Calculated properties

Compound; Case; Method; Remark; Result
In on Si's site near the interface of amorphous SiO2 on amorphous InGaZnO4; 1.4 Å into the amorphous SiO2 from interface 1, at a site bonded to 4 O; r²SCAN; "one site in one model; the same calculation in HSE06 missed its lab check"; 0/-1 trap level above the valence band edge of amorphous InGaZnO4 0.00 eV
W on Ga's site near the interface of amorphous HfO2 on amorphous InGaZnO4; 2.8 Å into the amorphous InGaZnO4 from interface 1; r²SCAN; "one site in one model; one charge is only metastable; the glass itself may hold the carrier"; +2/+1 trap level above the valence band edge of amorphous InGaZnO4 1.80 eV